Simulation summary

According to r²SCAN+rVV10, Ag$_{2}$PbCdTe$_{3}$S(111) (Cm, no. 8) has a specific surface energy of 0.4 J/m2.

At the r2SCAN level, ZrTi$_{2}$(30$\bar{3}$1) (P6/mmm, no. 191) shows a specific surface energy of 2.0 J/m2.

According to r²SCAN+rVV10, the (21-32) surface of Sc3Tc (P63/mmc) (remark: perhaps lowered by a distortion) has a specific surface energy of 1.4 J/m2.

At the r2SCAN level, BaCaFeN$_{2}$(11$\bar{2}$) (C2/m, no. 12) shows a specific surface energy of 0.7 J/m2.

According to r2SCAN, Sc$_{2}$MgGe$_{2}$(301) (P4/mbm, no. 127) has a specific surface energy of 1.4 J/m2.

At the r2SCAN level, the (11-1) surface of SrLaTa2O3N3 (Cm) shows a specific surface energy of 1.5 J/m2.

According to r2SCAN, SrNb$_{2}$Sb$_{2}$O$_{9}$(101) (I4/mmm, no. 139) (remark: perhaps lowered by a distortion) has a specific surface energy of 0.5 J/m2.

According to r²SCAN+rVV10, La$_{2}$CuSb$_{4}$(112) (P$\bar{4}$m2, no. 115) has a specific surface energy of 0.9 J/m2.

According to r2SCAN, RbCu$_{3}$Se$_{2}$(0001) (P$\bar{3}$m1, no. 164) (remark: may be polar) has a specific surface energy of 0.6 J/m2.

According to r2SCAN, AgInAl$_{4}$Te$_{8}$(11$\bar{1}$) (C2, no. 5) has a specific surface energy of 0.4 J/m2.

According to r²SCAN+rVV10, orthorhombic LaTiO$_{3}$(010) (Pnma, no. 62) has a specific surface energy of 1.6 J/m2.

According to r²SCAN+rVV10, Ag$_{2}$GeTe$_{2}$S(110) (Cmc2$_{1}$, no. 36) has a specific surface energy of 0.3 J/m2.

At the r²SCAN+rVV10 level, the (11-20) surface of HgZnTeS (R3m) shows a specific surface energy of 0.4 J/m2.

According to r2SCAN, the (211) surface of Ti3MnCo4 (Im-3m) has a specific surface energy of 2.7 J/m2.

According to r2SCAN, V$_{5}$Ge$_{2}$B(100) (I4/mcm, no. 140) has a specific surface energy of 2.2 J/m2.

According to r2SCAN, Hf$_{2}$CuGe$_{4}$(171) (Cmcm, no. 63) has a specific surface energy of 1.4 J/m2.

At the r2SCAN level, Sr$_{2}$Pt$_{8}$P(031) (Amm2, no. 38) shows a specific surface energy of 1.5 J/m2.

According to r2SCAN, the (11-24) surface of WCo3 (P-6m2) has a specific surface energy of 2.3 J/m2.

According to r2SCAN, the (0001) surface of ilmenite-type LiAsO3 (R-3) has a specific surface energy of 0.3 J/m2.

At the r²SCAN+rVV10 level, Na$_{2}$Y$_{2}$B$_{2}$TeO$_{10}$(011) (P2$_{1}$/c, no. 14) shows a specific surface energy of 1.1 J/m2.

According to r2SCAN, TiAlGe(111) (Cmcm, no. 63) has a specific surface energy of 1.4 J/m2.

At the r²SCAN+rVV10 level, KNO$_{3}$ phase II(210) shows a specific surface energy of 0.2 J/m2.

According to r²SCAN+rVV10, RaCaF$_{4}$(010) (Cmc2$_{1}$, no. 36) has a specific surface energy of 0.5 J/m2.

At the r2SCAN level, the (100) surface of CaSn2O5 (Pbam) shows a specific surface energy of 1.0 J/m2.

According to r2SCAN, Tb$_{2}$PtAl$_{6}$Si$_{4}$(0001) (R$\bar{3}$m, no. 166) has a specific surface energy of 1.0 J/m2.

According to r2SCAN, ScNb$_{3}$O$_{9}$(11$\bar{2}$) (P2$_{1}$/m, no. 11) has a specific surface energy of 0.7 J/m2.

According to r2SCAN, the (10-11) surface of Rb4CdBr6 (R-3c) has a specific surface energy of 0.2 J/m2.

According to r2SCAN, LiScSi$_{2}$O$_{6}$ clinopyroxene(100) (C2/c, no. 15) has a specific surface energy of 1.1 J/m2.

According to r2SCAN, HfRuGe(10$\bar{1}$1) (P$\bar{6}$2m, no. 189) has a specific surface energy of 2.2 J/m2.

According to r2SCAN, CdGa$_{4}$Sb$_{4}$Se(10$\bar{1}$1) (R3m, no. 160) has a specific surface energy of 0.6 J/m2.

At the r²SCAN+U level, NaNiB$_{3}$O$_{7}$(201) (Cmme, no. 67) (no spin) shows a specific surface energy of 0.8 J/m2.

At the r2SCAN level, TiV$_{2}$Mo$_{3}$B$_{4}$(122) (Amm2, no. 38) shows a specific surface energy of 3.2 J/m2.